Formula, Case, Method, Remark, "Zr 3d5/2 BE (vs. E_vac of the adsorbate-free surface, one-point calibration to experiment) [eV]"
hydroxylated m-ZrO₂(1̄11) slab with 4.5 bridge-bonded OH per nm² of surface, "surface Zr atom (bonded to 6 O, and to O of the adsorbate; 1.6 Å below the adsorbate-free surface's top heavy atom) beside intact adsorbed MeCHO, surface concentration Γ = 0.75 nm⁻²", PBEsol ΔSCF on r2SCAN+rVV10 geometries, "its lab check passed, but had no case like this; its calibration, in a metal, may not carry over; a bond of the surface opens; less sure for a transition metal in a compound", 185.74